First-principles data

Calculations on Cd3SeTe2 [#156] (33% unlike-species pairs, P3m1 ordering) with HSE06@PBE yield a calculated smallest direct gap of 1.010 eV. With DFT-r2SCAN, we obtain for VMn [#221] an electronic DOS in a window of about ±0.2 eV centered on the Fermi energy of 0.262 states/eV per atom and a Fermi-surface average of v_F of 5.748 10⁵ m/s.